{"formula": "ordered AgTa0.5Nb0.5O3(11-20)", "sg": "R-3, No. 148", "case": "10.9-Å-thick slab", "xc": "GGA-PBEsol", "calculated smallest direct gap [eV]": 1.786}
{"formula": "PdAuSn8", "sg": "C222, No. 21", "xc": "GGA-PBE", "volume [Å³ per atom]": 25.6}
{"formula": "Ba2LaNbO6", "sg": "C2/m", "case": "(010) surface, 6.1 Å film", "xc": "GGA-PBE", "calculated band gap [eV]": 2.23}
{"formula": "InAl2As2P", "sg": "P3m1, No. 156", "case": "neutral In_P, 54-site supercell", "xc": "r²SCAN", "mean outward shift of the defect site's first shell of neighbours [Å]": 0.185, "largest shift of a host atom [Å]": 0.355}